Calculated properties

At the r2SCAN meta-GGA level, Ni2CaSi2 (space group I4/mmm, no. 139) shows an energy above competing phases of 146 meV/atom, a cohesive energy of 4.65 eV/atom and a states at Fermi level of 0.46 per eV per atom.